Computed values

Within r2SCAN meta-GGA, SrMnCoSi2 (space group P4/mmm) is found to have a density of 4.84 g/cm^3, an E_hull (compound itself excluded from the hull) of 67 meV/atom, a cohesive energy of the solid of 4.25 eV per atom and a D(E_F) of 0.39 per eV per atom. Cs2EuF6 (space group I4/mmm) was studied in r2SCAN meta-GGA, where its calculated band gap equals 0.74 eV. Within r2SCAN meta-GGA, CaLu2Ag2S5 (space group Cm) is found to have an E_hull (compound itself excluded from the hull) of 25 meV/atom. Within r2SCAN meta-GGA, HfRhGe (space group P-62m) is found to have an E_f of -0.93 eV per atom. Within r²SCAN+rVV10, ThI2F2 (space group R-3m) is found to have an E_f of -2.85 eV per atom. Within r²SCAN+U, FeVO(PO4) (space group P-1) is found to have a maximum on-site magnetic moment of 3.28 μB, a magnetisation μ_0M of 0.00 T and an energy of the lowest non-ferromagnetic order relative to the ferromagnetic state of -14 meV per magnetic atom. Within HSEsol, Cu2CdHfTe4 (space group Pma2) is found to have a volume per atom of 29.2 Å^3/atom. Within DFT (PBE), KLiAlF5 (space group C2/c) is found to have a calculated band gap of 7.06 eV.